DFT results

When an isolated pair of neutral Sr and Mo atoms (lowest electronic state found, relative to the separate atoms) is calculated with scalar-relativistic LDA (remark: not checked against measurements; the basis may hold a barely bound electron too tightly), the interatomic potential at 0.35 Å is 6558.9 eV.
When Al-terminated Al3Ta(110) with an adlayer of CN (surface cell area 1.4 nm²) is calculated with rev-vdW-DF2 (remark: the surface itself rearranges; at best metastable in rev-vdW-DF2; lies above a mixture of thinner and denser layers in rev-vdW-DF2; may be far too high, as forms that rebuild the surface were set aside), the Φ at 8.6 adsorbates per nm² is 4.73 eV.
When a single Ru adatom on a pseudomorphic Pt bilayer on Ru(0001) is calculated with transition-state theory on RPBE with r2SCAN+rVV10's prefactor (remark: not checked against measurements; the adatom is metastable, as it's lower once it enters or rearranges the surface; the added element's arrangement is assumed), the per-path rate constant for hopping in the lowest-barrier direction at 25 °C is 4.2e+09 s⁻¹, the per-path rate constant for hopping in the lowest-barrier direction at 100 °C is 1.5e+10 s⁻¹ and the per-path rate constant for hopping in the lowest-barrier direction at 250 °C is 6.5e+10 s⁻¹.
We ran r2SCAN ΔSCF on r2SCAN+rVV10 geometries on a surface O atom (bonded to Si, and to Hf of the adsorbate; accepting an H bond from O; 0.3 Å above the adsorbate-free surface's top heavy atom) beside reacted Hf(NEtMe)4 (turned into C12H33HfN4 (with H from the slab, on O)) on α-quartz SiO2(0001) with a geminal silanol density of 9.7 nm⁻² (surface coverage 0.70 nm⁻²) (remark: its lab check passed, but had no case like this; other products may be lower) and found that its O 1s core-level binding energy (CLBE, from the surface's pre-adsorption vacuum level, aligned to one measured peak) is 536.15 eV, its ΔEB(O 1s) relative to the substrate line is -1.85 eV, its initial-state contribution to the substrate-referenced oxygen 1s binding-energy shift is -1.15 eV and its core-hole screening contribution to the O 1s BE shift relative to the substrate signal is -0.70 eV.